| compound | space group | method | result |
|---|---|---|---|
| AgCeBr6 | #2 | r2SCAN+rVV10 | occupation n_4d per Ag atom 9.6; silver 4d band centre (filled states only, valence band top at zero) -3.54 eV; occupation n_5d per Ce atom 2.1; occupation n_4f per Ce atom 1.0; cerium 4f band centre (filled states only, valence band top at zero) -1.11 eV; occupation n_4p per Br atom 5.2 |
| C13H12N4O4 | #4 | r2SCAN+rVV10 | CBM effective mass 10.00 mₑ |
| monoclinic MnGeO3 | - | r2SCAN+U shifted to the HSE06 gap | E_onset (direct absorption, α = 1/μm) 3.47 eV; calculated E_onset − Eg 0.86 eV; E_onset (direct absorption, α = 10/μm) 4.70 eV; α_direct at λ = 589 nm 0.00 per μm; limiting efficiency of a 0.5-micrometre-thick solar cell based on the direct absorption spectrum 1.6 % |
| Ga7Au4Y3 | #12 | r²SCAN | B0 100 GPa |
| Ga2ZnIrSr | #123 | r²SCAN | plasma frequency ωp 2.89 eV; Fermi-surface rms average of vF 3.47 ×10⁵ m/s; ρ0λ product 22.5 ×10⁻¹⁶ Ω m²; minimum plasma energy ħω_p 2.87 eV; maximum plasma energy ħω_p 2.94 eV; ρλ along the most favorable axis 22.3 ×10⁻¹⁶ Ω m² |
| InTe2 | Cmcm | r2SCAN+rVV10 | unscreened Drude plasma frequency ħω_p 3.30 eV; smallest principal Drude plasma energy ħω_p 1.46 eV; lowest plasmon energy 14.78 eV; solar absorptance at zero transmittance 51 %; T_lum (film thickness 10 nm) 21 %; hyperbolic bandwidth 0.26 eV |
| ZrTaMn4 | R3m | r²SCAN | interband ε2 at 3 eV 17; interband ε2 at 5 eV 11 |
| AgSb2S4 | C2/c | r²SCAN | mean net atomic charge of Ag from Bader analysis 0.51 e; mean net atomic charge of Sb from Bader analysis 1.37 e; mean net atomic charge of S from Bader analysis -0.81 e |
| Sc4C3 | I-43d | r²SCAN | energy offset between the first and second valence bands 0.00 eV |
| Ga3Mg3Sc2 | #6 | r²SCAN | N(EF) 0.42 per eV per atom |
| Ni2YSbO6 | #146 | r2SCAN+U | net magnetic moment μ 0.0 μ_B/atom |
| Ba2Pt6SnB | R-3m | r²SCAN | interband ε2 at 3 eV 9.7; interband ε2 at 5 eV 5.8 |
| Zn8PdNi2 | #65 | r²SCAN | N(EF) 0.36 per eV per atom |
| Al12Pt7Sr2 | #174 | r²SCAN | Fermi-level DOS projected onto Sr 4d orbitals (per eV per Sr atom) 0.35; Fermi-level DOS projected onto Pt 5d orbitals (per eV per Pt atom) 0.18; Fermi-level DOS projected onto Al 3p orbitals (per eV per Al atom) 0.34 |
| CdCuKS2 | #13 | r2SCAN+rVV10 | DOS effective mass md* of the conduction band 0.64 mₑ; Nc at 300 K 1.3e+19 per cm³; CB1–CB2 separation 0.13 eV; hole effective mass 1.4 mₑ; valence band DOS mass 1.4 mₑ; effective DOS Nv (T = 300 K) 4.4e+19 per cm³ |
| RuCoBiSrO6 | #7 | r2SCAN+U | largest sphere-integrated spin magnetic moment 2.59 μB; energy change from the most favourable altermagnetic order to the most favourable competing order -7.1 meV per magnetic atom |
| V6SrO11 | #9 | r2SCAN+U | effective DOS Nv (T = 300 K) 6.9e+20 per cm³; valence-band separation Ev1 − Ev2 within the VBM spin channel 0.00 eV; magnitude of the VBM offset between spin channels 0.03 eV |
| Cu2Br3 | Imm2 | r2SCAN+rVV10 | Js 0.044 T; electron spin polarisation at εF -28 % |
| ZnMgCa | #63 | r²SCAN | unsigned quadrupole coupling constant (QCC) of Mg 5.70 MHz; maximum magnesium nuclear quadrupole resonance (NQR) frequency 1.71 MHz; principal component of the electric field gradient at the zinc site -2.67 ×10²¹ V/m²; quadrupole asymmetry parameter for zinc 0.17; unsigned quadrupole coupling constant (QCC) of Zn 7.87 MHz; maximum zinc nuclear quadrupole resonance (NQR) frequency 2.35 MHz |
| CdCsAsBr6 | #149 | r2SCAN+rVV10 | CBM effective mass 2.20 mₑ |
| VCaO3 | #15 | r2SCAN+U | mean net atomic charge of Ca from Bader analysis 1.61 e; mean net atomic charge of V from Bader analysis 2.21 e; mean net atomic charge of O from Bader analysis -1.28 e |
| Cu2SrCs3Br9 | #164 | HSE06 | largest magnitude of the magnetisation integrated over one Cu-centred atomic sphere 0.60 μB |
| Pt4Pd3Nb2 | #12 | r²SCAN | reflectance dip wavelength 580 nm; dip reflectivity R_dip 56 % |
| Pd2Ti4N | #227 | r²SCAN | mean net atomic charge of Ti from Bader analysis 1.38 e; mean net atomic charge of Pd from Bader analysis -1.82 e; mean net atomic charge of N from Bader analysis -1.88 e |